DFT results

## ordered Ti3Ni2In0.5Ga0.5 (space group I4/mmm, no. 139)
DFT-r2SCAN results
mass density: 6.654 g/cm³
mean nearest-neighbour distance: 2.626 Å
a-axis lattice constant: 4.115 Å
unit cell dimension c: 20.83 Å
mean Ga–neighbor distance (12 nearest neighbors): 2.917 Å
mean In–neighbor distance (12 nearest neighbors): 2.917 Å